Calculated properties

Within DFT-PBEsol, ordered BeS0.5Se0.5 (space group I-42d) (P = 8 GPa) (remark: without LO-TO splitting) is found to have a top zone-centre optical mode of 688 cm-1.
HgPb3STe3 (space group R3m) was studied in DFT (LDA), where its ΔEf equals -0.14 eV atom⁻¹.
Within DFT-HSE06, BaLu2ZnSe5 (space group I4/mcm) is found to have a ρ_calc of 7.088 g/cm³, an average nearest-neighbor distance ⟨dNN⟩ of 2.683 angstrom, a unit-cell parameter a of 7.945 angstrom, a length of lattice vector c of 14.07 angstrom and a mean distance between the lutetium site and the 8 closest atoms of 2.968 angstrom.
η-AuSn4 (space group Ccce) (+0.8% [001] uniaxial strain) was studied in rMS-RPBEl, where its average DOS within approximately ±0.2 eV of the Fermi level equals 0.433 states/eV per atom.
Within DD-RSH-CAM, Cs2SnBrCl3I2 (space group Fmm2) (+3% biaxial strain in the (100) plane, other dimensions held) is found to have a calculated minimum direct energy gap of 3.696 eV.
MgZrGa2 (space group P4/mmm) was studied in DFT-r2SCAN, where its average DOS within approximately ±0.2 eV of the Fermi level equals 0.275 states/eV per atom, its average vF equals 7.837 10⁵ m/s, its VRH shear modulus G equals 64.81 GPa, its isotropic Young's modulus in the Voigt–Reuss–Hill (VRH) scheme equals 157.9 GPa, its C11 equals 171.3 GPa and its C12 equals 39.06 GPa.
BaWF6 (space group Fm-3m) (-2% [001] uniaxial strain) was studied in DFT-r2SCAN, where its ρ_calc equals 3.891 g/cm³, its average nearest-neighbor distance ⟨dNN⟩ equals 2.027 angstrom, its shortest Ba–neighbor distance in the first coordination shell equals 2.510 angstrom, its first-shell Ba bond distance (max.) equals 2.599 angstrom and its mean transverse normal strain equals 0.164 %.
InAlS3 (space group R3c) was studied in SCAN, where its calculated Eg equals 2.12 eV.